r2SCAN meta-GGA gives a neutral Sn antisite on the C site (SnC) (next to 4 Si) in ordered Sn0.2Si0.8C (space group I-4) (calculated in a cell of 40 atoms) a mean outward NN displacement Δr around the defect of 0.387 angstrom and a largest displacement of a host atom of 0.389 angstrom.

PET-MAD-S 1.6 (machine-learned potential) gives a (10-10)-oriented Nb2N3 surface (space group P-3m1) (film 7.8 angstroms in thickness) a surface energy γ of 2.46 J m⁻².